Simulation summary

Q: What does PET-OMat-S (machine-learned potential) give for hexagonal Mg₂ZnAl in P6₃/mmc?
A: The bulk modulus is 49 GPa.

Task: estimate the DFT (PBEsol) result for orthorhombic Mg₃Hf₂ZrIr₃Al₃ in Imm2.
Answer: bulk modulus 153 GPa

Q: What does optPBE-vdW give for CaZrTeO6 in P312?
A: The bulk modulus is 96 GPa.

Task: estimate the DFT (PBEsol) result for tetragonal ZrPd₆Sb in P4/mmm.
Answer: bulk modulus 184 GPa

Q: What does PET-OMat-S (machine-learned potential) give for tetragonal Ta₄GeSi in I422?
A: The bulk modulus is 208 GPa.

Task: estimate the MACE-MPA-0 (machine-learned potential) result for tetragonal Ir₂Rh₃Al₅ in P4/mmm.
Answer: bulk modulus 224 GPa

Task: estimate the r2SCAN meta-GGA result for rhombohedral SrCaTe₂ in R-3m.
Answer: bulk modulus 37 GPa

Q: What does PET-OMat-S (machine-learned potential) give for Nb2PtNi in I4/mmm?
A: The bulk modulus is 201 GPa.

Q: What does PET-OMAD-S (machine-learned potential) give for hexagonal SrSn₅ in P6/mmm?
A: The bulk modulus is 42 GPa.

Task: estimate the PET-OMat-S (machine-learned potential) result for ScCu2Ga3 in P6/mmm.
Answer: bulk modulus 93 GPa

Task: estimate the r2SCAN meta-GGA result for tetragonal RbCsAu₄P₂ in I-4m2.
Answer: bulk modulus 34 GPa

Q: What does rVV10 give for monoclinic Al₂Te₂ClBr in Cm?
A: The bulk modulus is 16 GPa.

Q: What does PET-MAD-S 1.6+D3(BJ) (machine-learned potential) give for monoclinic Ba₂SrCaTe₄ in P2/m?
A: The bulk modulus is 35 GPa.

Task: estimate the DFT (PBEsol) result for CsKBi2O5 in P1.
Answer: bulk modulus 27 GPa

Q: What does PET-OMAD-S (machine-learned potential) give for monoclinic V₆C₃N₂ in C2/m?
A: The bulk modulus is 256 GPa.

Task: estimate the DFT (PBEsol) result for tetragonal LaFeIrSi₂ in I-4m2.
Answer: bulk modulus 145 GPa

Task: estimate the r2SCAN meta-GGA result for MgO2 in Pa-3.
Answer: bulk modulus 146 GPa

Task: estimate the MACE-MPA-0 (machine-learned potential) result for rhombohedral LaZnPO in R-3m.
Answer: bulk modulus 104 GPa

Task: estimate the MACE-MPA-0 (machine-learned potential) result for tetragonal TaCoGe in P4/nmm.
Answer: bulk modulus 196 GPa

Q: What does DFT (PBEsol) give for tetragonal AgScSe₂ in I-42d?
A: The bulk modulus is 55 GPa.

Task: estimate the SevenNet-l3i5 (machine-learned potential) result for Ca2ZnAuN in P4/mmm.
Answer: bulk modulus 61 GPa

Task: estimate the DFT-LDA result for Cu2ZnCl4 in P-42m.
Answer: bulk modulus 37 GPa

Q: What does HSE06 hybrid DFT give for MoNi3 in Pm-3n?
A: The bulk modulus is 252 GPa.

Task: estimate the DFT-LDA result for tetragonal Y₂SbSe in P4/mmm.
Answer: bulk modulus 79 GPa

Task: estimate the DFT (PBEsol) result for Ba2Au2In in Immm.
Answer: bulk modulus 44 GPa

Task: estimate the DFT (PBEsol) result for cubic Ba₂TiPtO₆ in Fm-3m.
Answer: bulk modulus 182 GPa

Q: What does SevenNet-l3i5 (machine-learned potential) give for NbZn2Ga in P4/mmm?
A: The bulk modulus is 124 GPa.

Task: estimate the DFT (PBEsol) result for cubic Cs₂CdZnF₆ in Fm-3m.
Answer: bulk modulus 69 GPa

Q: What does PET-OMat-S (machine-learned potential) give for monoclinic K₂YSbTe₄ in P2/m?
A: The bulk modulus is 26 GPa.

Q: What does DFT (PBEsol) give for hexagonal TiRhSn in P6₃/mmc?
A: The bulk modulus is 169 GPa.

Q: What does DFT (PBEsol) give for tetragonal MnFe₂Pd₃ in P4/mmm (remark: not the ground state)?
A: The bulk modulus is 181 GPa.

Q: What does DFT (PBEsol) give for monoclinic Cu₂HfSTe₂ in C2/m?
A: The bulk modulus is 53 GPa.